- Zr3NiIr2In2Al [Amm2]: r2SCAN heat of formation -0.8 eV atom⁻¹
- Sr6Zn2N [P2_1/c, no. 14]: r2SCAN heat of formation -0.3 eV atom⁻¹
- Zn3Mn6O16 [P2_1, no. 4]: r2SCAN+U heat of formation -1.7 eV atom⁻¹
- Mg6Ni2Ag [Immm, no. 71]: r2SCAN heat of formation -0.1 eV atom⁻¹
- TlErCdCl6 [P-31c]: r2SCAN+rVV10 heat of formation -1.9 eV atom⁻¹
- CsTi2(PO3F)2(PO4)F2 [P2/c, no. 13]: r2SCAN heat of formation -2.9 eV atom⁻¹
- Na3Pa2NpSe6 [C2/m]: r2SCAN+rVV10 heat of formation -1.6 eV atom⁻¹
- Na4SnSi2Se6 [C2, no. 5]: r2SCAN heat of formation -1.0 eV atom⁻¹
- CsPtUO6 [Imma]: r2SCAN heat of formation -2.0 eV atom⁻¹
- Ni8Ru [I4/mmm]: r2SCAN heat of formation 0.0 eV atom⁻¹
- AuSnF6 [P-1, no. 2]: r2SCAN+rVV10 heat of formation -2.0 eV atom⁻¹
- MnPt3 [I4/mmm]: r2SCAN heat of formation -0.5 eV atom⁻¹
- C6H8O6U [P-1, no. 2]: r2SCAN+rVV10 heat of formation -1.0 eV atom⁻¹
- K2FeNpO6 [Fm-3m]: r2SCAN+U heat of formation -2.2 eV atom⁻¹
- CsTl2SbBr6 [R3, no. 146]: r2SCAN+rVV10 heat of formation -1.0 eV atom⁻¹
- Na3Ca3AlSb4 [P6_3mc, no. 186]: r2SCAN+rVV10 heat of formation -0.9 eV atom⁻¹